Computed values

CrGdNiSi4Sm [Pmmn], U: 5, valence: 3, element: Sm
functional: r2SCAN+U, with Sm³⁺ and U = 5 eV
remark: with that U on Sm alone
highest filled 4f level in r2SCAN+U: -5.3 eV
bottom of the unoccupied 4f states (r2SCAN+U): 0.30 eV